formula; space group; method; result
monoclinic Ca2Fe2Si2N; C2/m, No. 12; DFT (r2SCAN); "Ca 3d projected DOS at the Fermi level (states/eV per Ca atom) 0.19; Fe 3d projected DOS at the Fermi level (states/eV per Fe atom) 0.65; Si 3p projected DOS at the Fermi level (states/eV per Si atom) 0.26; N 2p projected DOS at the Fermi level (states/eV per N atom) 0.11"
TlMgScCl6; P-31c; r2SCAN+rVV10; ΔHf -2.1 eV atom⁻¹